Simulation summary

Within DFT (r2SCAN), NbRuO4 in I41md is found to have a magnetization of 0.17 T and a DOS spin polarization at EF of -100 %. Sr2FeAuO6 in C2/m was studied in r2SCAN+U, where its hole mass along the b-axis equals 1.9 m0, its hole effective mass perpendicular to the ab plane equals 2.1 m0 and its hole effective mass along the a axis equals 3.0 m0. Within r2SCAN shifted to the HSE06 gap, Ag2CaGeS4 in I-42m is found to have a calculated absorption threshold measured from the band-gap energy of 1.57 eV, a direct absorption edge (α = 10 μm⁻¹) of 3.40 eV, a direct contribution to the absorption coefficient at 589 nm of 0.12 per μm and an ideal solar cell efficiency for a 0.5 μm thick absorber with direct absorption only of 4.4 %. Within DFT (r2SCAN), Ir4RhTa5 in P4/mmm is found to have a modulus of rigidity of 109 GPa, a Young modulus of 291 GPa, a Poisson ratio of 0.33, a crystal density of 18.7 g/cm³, a bulk modulus (K) of 287 GPa and an AU of 0.84. Sc6SnGe2Se3 in C2/m was studied in DFT (r2SCAN), where its modulus of rigidity equals 44.4 GPa, its Young modulus equals 111 GPa, its Poisson ratio equals 0.25, its crystal density equals 4.93 g/cm³, its bulk modulus (K) equals 75.7 GPa and its AU equals 0.68. WPd2Cu in P4/mmm was studied in DFT (r2SCAN), where its modulus of rigidity equals 91.8 GPa, its Young modulus equals 241 GPa, its Poisson ratio equals 0.31, its crystal density equals 13.5 g/cm³, its bulk modulus (K) equals 214 GPa and its AU equals 0.96. AlB2-type lutetium diboride was studied in DFT (r2SCAN), where its colour parameter L* equals 66, its color coordinate a* equals -2, its CIE b* equals 6 and its CIE 1976 a,b chroma equals 6. Within hybrid DFT (HSE06), KNiMnS3 in P21/m is found to have a calculated band-gap energy of 0.00 eV. Within DFT (r2SCAN), Mg3CaSr2 in P4/mmm is found to have a modulus of rigidity of 12.5 GPa, a Young modulus of 31.7 GPa, a Poisson ratio of 0.26, a crystal density of 2.27 g/cm³, a bulk modulus (K) of 22.3 GPa and an AU of 3.2. NpSc6O12 in R-3 was studied in r2SCAN+U, where its calculated direct gap Eg^dir equals 2.93 eV and its calculated SOC-corrected band gap equals 2.53 eV. Within r2SCAN+rVV10, BiY2 in P4/nmm is found to have an imaginary part of the interband dielectric function at 0.5 eV of 15, an imaginary part of the interband dielectric function at 0.75 eV of 21, an imaginary part of the interband dielectric function at 1 eV of 20, an imaginary part of the interband dielectric function at 1.25 eV of 17, an imaginary part of the interband dielectric function at 1.5 eV of 15 and an imaginary part of the interband dielectric function at 2 eV of 10. Within DFT (r2SCAN), CaAlSn2 in I4/mmm is found to have a Bader volume averaged over Ca sites of 15.4 Å³, a Bader volume averaged over Al sites of 15.2 Å³ and a Bader volume averaged over Sn sites of 37.2 Å³. Within DFT (r2SCAN), SnInZr4C2 in P-6m2 is found to have a first-neighbor distance r(Zr–C) of 2.30 angstrom, a first-neighbor distance r(Zr–Sn) of 3.11 angstrom and a first-neighbor distance r(Zr–In) of 3.17 angstrom. Ba2HoTaO6 in Fm-3m was studied in DFT (r2SCAN) (remark: 4f levels left out), where its energy above hull (E_hull) equals 0.0 meV/atom, its crystal density equals 7.92 g/cm³ and its DFT+SOC formation energy equals -3.486 eV per atom. ZrZnCu2S4 in I-42m was studied in DFT (r2SCAN), where its first-neighbor distance r(Cu–S) equals 2.31 angstrom, its first-neighbor distance r(Zn–S) equals 2.34 angstrom and its first-neighbor distance r(Zr–S) equals 2.44 angstrom. Within DFT (r2SCAN), Zn2MgCuS4 in I-42m is found to have a formation enthalpy of -0.89 eV per atom. Within DFT (r2SCAN), Au2Ni7La3 in R-3m is found to have a formation enthalpy of -0.33 eV per atom. Within r2SCAN+rVV10, InLa2Rb3S6 in C2/m is found to have a cell volume per atom of 28.7 Å3/atom. Within DFT (r2SCAN), Y4GaSe2S in P2/m is found to have a cell volume per atom of 23.9 Å3/atom. Ga4Ag2Sr3 in C2/m was studied in DFT (r2SCAN), where its electric field gradient Vzz at Ag equals 15.9 ×10²¹ V/m² and its quadrupole asymmetry parameter for silver equals 0.13. SrAgGa in C2/m was studied in DFT (r2SCAN), where its imaginary part of the interband dielectric function at 0.5 eV equals 37, its imaginary part of the interband dielectric function at 0.75 eV equals 32, its imaginary part of the interband dielectric function at 1 eV equals 34, its imaginary part of the interband dielectric function at 1.25 eV equals 26, its imaginary part of the interband dielectric function at 1.5 eV equals 22 and its imaginary part of the interband dielectric function at 2 eV equals 16. FeGa4 in Im-3m was studied in DFT (r2SCAN), where its elastic stiffness C11 equals 160 GPa, its elastic stiffness C12 equals 54.1 GPa and its elastic stiffness C44 equals 56.9 GPa. Within DFT (r2SCAN), Ni2ScYSi4 in Amm2 is found to have a silicon 3p occupation number per atom of 3.0 and a centroid of the occupied Si 3p PDOS (EF = 0) of -4.00 eV. Within hybrid DFT (HSE06), SnAg8Te6 in Pmn21 is found to have a calculated band-gap energy of 0.77 eV.